{"formula": "tetragonal Ni6InSi", "sg": "P4/mmm", "xc": "LDA", "ΔE_f [eV/atom]": -0.31}
{"formula": "tetragonal Cr2VO6", "sg": "P4_2/mnm", "xc": "r2SCAN", "ΔE_f [eV/atom]": -2.36}
{"formula": "monoclinic Ca2Ti3O8", "sg": "C2/m", "case": "Ag at an interstitial site (Ag(i))", "xc": "r2SCAN", "remark": "may include the filling of a band", "binding energy E_b of one inserted Ag atom [eV]": -3.78}
{"formula": "orthorhombic CaAl5", "sg": "Cmcm", "xc": "r2SCAN", "bulk modulus [GPa]": 64}
{"formula": "orthorhombic ZnTiN2", "sg": "Pna2_1", "xc": "r2SCANh", "ΔE_f [eV/atom]": -1.10}
{"formula": "cubic Y16Rh15Sn", "sg": "Fm-3m", "case": "(110) slab", "xc": "r2SCAN", "E_surf [J/m2]": 1.28}
{"formula": "cubic LaInO3", "xc": "r2SCAN", "bulk modulus [GPa]": 165}
{"formula": "Tl2Zr3Te6", "sg": "C2/m", "xc": "HSE06", "calculated band gap [eV]": 0.00}
{"formula": "HfNI", "sg": "R-3m", "xc": "optB86b-vdW", "volumetric mass density [g/cm³]": 8.58, "energy above the convex hull of competing phases [meV per atom]": 22}
{"formula": "monoclinic ZrMoO4", "sg": "P2/c", "case": "(11-1) slab", "xc": "r2SCAN", "workfunction [eV]": 4.15}
{"formula": "Ti6Ir7Ga16", "sg": "Fm-3m", "xc": "r2SCAN", "ΔE_f [eV/atom]": -0.55}
{"formula": "orthorhombic Ti3Rh5", "sg": "Pbam", "xc": "r2SCAN", "calculated band gap [eV]": 0.00}